Computed values

PET-MAD predicts that the (101) surface of NbBO4 (I41/amd) has a non-dissociative CH4 adsorption energy for structures optimised and evaluated with a machine-learning interatomic potential of -0.20 eV.